Simulation summary

With r2SCAN+rVV10, we obtain for an ultrathin sheet of SnBiSbTe4 [C2/m] (2 monolayers) a mean distance to the nearest neighbour of 3.073 Å, a height between the outermost atoms of 25.23 Å and a mean spacing of the layers of 14.01 Å.
Calculations on an ultrathin sheet of Ga2SeS [P3m1] (2 monolayers) with r²SCAN yield an ionization energy of 5.87 eV.
With PBE, we obtain for a Ni5Li4Ga(1 1 0) slab [P4/m] (d_slab = 17.5 Å) a surface energy of 1.22 J/m².
Calculations on an ultrathin sheet of InGaTe2 [P6_3mc] (thickness 1 layer) with PBE+D3(BJ) yield a mean distance to the nearest neighbour of 2.691 Å, a height between the outermost atoms of 5.328 Å and a lattice constant a of 4.177 Å.